First-principles data

Formula; Space group; Case; Theory; Result
L12 TiRh3; -; rhodium-site copper, with 4.17% copper; DFT (r2SCAN); D(E) averaged from about 0.4 eV below to about 0.4 eV above EF 0.816 states/eV per atom
tetragonal O1 Te1 Zr1; P4/nmm; tellurium-site selenium, 1 out of 8; HSE06+D3(BJ); "computed largest spacing between adjacent energy levels near the Fermi level 1.376 eV; computed energy of the lowest unoccupied state relative to the highest occupied state 1.376 eV"
cubic Fe1 Os1 Sn1 Zr1; P-43m; -; r2SCAN+rVV10; cell volume per atom 15.9 Å³/atom
trigonal Ba1 La2 Se3; P-3m1; -; r2SCAN+rVV10; D(E) averaged from about 0.2 eV below to about 0.2 eV above EF 0.432 states/eV per atom